Computed values

At the HSE level, a Cs2Li3Br5(010) slab [C2/m, monoclinic] (8.7 Å thick film) shows a calculated lowest direct band-gap energy E_dir of 5.335 eV.
At the r²SCAN level, neutral Pd on the Mn site (PdMn) in MnPd2Ga [I4/mmm, tetragonal] (calculated in a cell of 32 atoms) shows an average outward displacement of the defect's nearest neighbors of 0.011 angstrom and a maximum host-atom displacement Δr_max of 0.079 angstrom.
According to GGA-PBEsol, a ZrTiCu(100) slab [P4/nmm, tetragonal] (6.1 Å thick film) has a density of electronic states g(E) within roughly 0.2 eV on either side of the Fermi level of 1.367 states/eV per atom.
According to GAM, an AgCu(001) slab [P21/m, monoclinic] (12.0 Å thick film) has a work function φ of 4.13 eV.
At the GGA-PBEsol level, Sb incorporated on the Sn sublattice (SbSn) in Fe3SnC [Pm-3m, cubic] (site fraction 1/8) shows a density of electronic states g(E) within roughly 0.4 eV on either side of the Fermi level of 1.052 states/eV per atom.
At the HSE level, Zn incorporated on the Cd sublattice (ZnCd) (next to 4 Se) in Cd4HgS3Se2 [Cm, monoclinic] (site fraction 1/12) shows a calculated largest eigenvalue gap in the neighborhood of the Fermi level of 1.328 eV and a calculated energy of the lowest unoccupied state relative to the highest occupied state of 1.328 eV.
At the GGA-PBEsol level, a LaScNi2Ga2(11-20) slab [P-3m1, trigonal] (8.5 Å thick film) shows a work function φ of 3.78 eV.
At the PET-MAD-S 1.6 (machine-learned potential) level, In incorporated on the Ag sublattice (InAg) in NbMo5PtAg [Pmm2, orthorhombic] (site fraction 1/4) shows a substitutional energy of -1.32 eV.